Simulation summary

crystal; space group; case; theory; calculated Eg^dir [eV]
PtSSe; C2/m; nanosheet, 2 layers; rVV10; 1.026